First-principles data

Formula & Space group & Method & Lowest optical phonon frequency at Γ (imaginary shown as negative) [cm^-1] \\
\hline
MgPbF6 & Fm-3m & PET-MAD-S 1.6 (machine-learned potential) & -73.00 \\